DFT results

* intermediate for Ti-O bond breaking in aqueous HF etching of TiO$_{2}$ (cluster model Ti(OH)$_{3}$-OTi(OH)$_{3}$), 2 further explicit waters, etchant at 1 mol/L, a path on which the metal first binds the new group; at this point: with the bond whole and a new group other than water on the metal: ωB97M-V/SMD//B3LYP-D4 Ti-O Wiberg bond order (bond to the leaving group) 0.74, intrinsic atomic orbital charge on the central Ti 1.52 e, intrinsic atomic orbital charge on the leaving O -0.73 e, Ti-F Wiberg bond order (new bond) 0.68